Computed values

Task: estimate the r2SCAN + harmonic transition-state theory result for interstitial phosphorus diffusion in cubic iridium (Ir) [No. 225] (in 1 bar PH3 + 1 bar H2, dilute limit assumed, compound phases excluded) (remark: not checked against measurements; the small cell strains the interstitial, raising its energy; the small cell strains the saddle, raising its energy).
Answer: log10 of the permeability in atoms/(m s) (100 °C) -51.6, log10 of the permeability in atoms/(m s) (400 °C) -18.4 and log10 of the permeability in atoms/(m s) (800 °C) -2.8

Task: estimate the r2SCAN+rVV10 + harmonic transition-state theory on rescaled r2SCAN geometries and vibrations result for interstitial chlorine diffusion in cubic rhodium aluminide (RhAl) [No. 221] (in 1 bar HCl + 1 bar H2, dilute limit assumed, compound phases excluded) (remark: not checked against measurements; the small cell strains the interstitial, raising its energy; the small cell strains the saddle, raising its energy).
Answer: log10 of the permeability in atoms/(m s) (100 °C) -98.1, log10 of the permeability in atoms/(m s) (400 °C) -46.7 and log10 of the permeability in atoms/(m s) (800 °C) -22.7

Task: estimate the r2SCAN + harmonic transition-state theory result for interstitial oxygen diffusion in cubic tantalum metal (Ta) [No. 229] (in 1 bar H2O + 1 bar H2, dilute limit assumed, compound phases excluded) (remark: this method missed its lab check on diffusivities; beyond the dilute limit, so only a formal value).
Answer: log10 of the permeability in atoms/(m s) (100 °C) 31.3, log10 of the permeability in atoms/(m s) (400 °C) 26.4 and log10 of the permeability in atoms/(m s) (800 °C) 24.3

Q: What does PBEsol + harmonic transition-state theory on rescaled r2SCAN geometries and vibrations give for interstitial hydrogen diffusion in tetragonal titanium aluminide (TiAl) [No. 123] (tunneling neglected, fastest direction, which lies in the (001) plane, at 1 bar H2, assuming a dilute solution and no compound formation) (remark: not checked against measurements; run without spin, though r2SCAN would give the crystal moments; beyond the dilute limit, so only a formal value)?
A: The log10 of the permeability in atoms/(m s) (100 °C) is 14.7 and the log10 of the permeability in atoms/(m s) (400 °C) is 16.7.

Task: estimate the RPBE + harmonic transition-state theory on rescaled r2SCAN geometries and vibrations result for interstitial phosphorus diffusion in cubic scandium trialuminide (Al3Sc) [No. 221] (p(P2) = 1 bar, dilute-solution approximation, compound formation neglected) (remark: not checked against measurements).
Answer: log10 of the permeability in atoms/(m s) (100 °C) -19.2, log10 of the permeability in atoms/(m s) (400 °C) -2.7 and log10 of the permeability in atoms/(m s) (800 °C) 5.0

Q: What does PBEsol + harmonic transition-state theory on rescaled r2SCAN geometries and vibrations give for interstitial argon diffusion in cubic metallic rhodium (Rh) [No. 225] (exposed to argon at 1 bar, assuming the solute remains dilute and no compound precipitates) (remark: not checked against measurements; the small cell strains the interstitial, raising its energy; the small cell strains the saddle, raising its energy)?
A: The log10 of the permeability in atoms/(m s) (100 °C) is -163.2, the log10 of the permeability in atoms/(m s) (400 °C) is -83.6 and the log10 of the permeability in atoms/(m s) (800 °C) is -46.7.

Task: estimate the r2SCAN + harmonic transition-state theory on rescaled RPBE geometries and vibrations result for interstitial oxygen diffusion in hexagonal cobalt (Co) [No. 194] (ferromagnetic, in the fastest direction, nearly isotropic, under 1 bar each of H2O and H2, as if the solution stayed dilute and no compound formed) (remark: the same calculation in RPBE missed its lab check on diffusivities; this functional tends to overestimate metals' moments).
Answer: log10 of the permeability in atoms/(m s) (100 °C) -18.6, log10 of the permeability in atoms/(m s) (400 °C) -1.1 and log10 of the permeability in atoms/(m s) (800 °C) 7.1

Task: estimate the RPBE + harmonic transition-state theory on rescaled r2SCAN geometries and vibrations result for interstitial carbon diffusion in orthorhombic iridium monosilicide (IrSi) [No. 62] (fastest direction: [001], at 1 bar CH4 and 1 bar H2, dilute limit, compound formation neglected) (remark: not checked against measurements).
Answer: log10 of the permeability in atoms/(m s) (100 °C) -37.3, log10 of the permeability in atoms/(m s) (400 °C) -8.3 and log10 of the permeability in atoms/(m s) (800 °C) 5.4

Q: What does RPBE + harmonic transition-state theory on rescaled r2SCAN geometries and vibrations give for interstitial sulfur diffusion in cubic IrAl [No. 221] (p(S2) = 1 bar, dilute-solution approximation, compound formation neglected) (remark: not checked against measurements; the real crystal is probably full of vacancies, unlike this ideal one; the small cell strains the interstitial, raising its energy; the small cell strains the saddle, raising its energy)?
A: The log10 of the permeability in atoms/(m s) (100 °C) is -69.1, the log10 of the permeability in atoms/(m s) (400 °C) is -30.6 and the log10 of the permeability in atoms/(m s) (800 °C) is -12.7.